Calculated properties

## tungsten digermanide (WGe$_{2}$) (I4/mmm), +4.5% shear strain between [100] and [001]
GGA-PBEsol results
average DOS within approximately ±0.2 eV of the Fermi level: 0.280 states/eV per atom
average electron speed at the Fermi level: 4.832 10⁵ m/s
strain energy: 14.35 meV atom⁻¹
τ$_{shear}$: 6.952 GPa

## BaPbSn2O6 (P4/mmm), at 10 GPa
TPSS results
remark: doubtful
hole effective mass (harmonic mean over directions): 1.341 m_e